Within DFT (PBE), MgGeO₃ (magnesium metagermanate) (No. 12) is found to have an E_form of -2.18 eV atom⁻¹. When MgGeO3 (phase not stated) is measured, the formation enthalpy is -1208.3 kJ/mol (298 K). Within DFT (PBEsol), Al2B3As4P (Cm) is found to have an E_form of -0.06 eV atom⁻¹.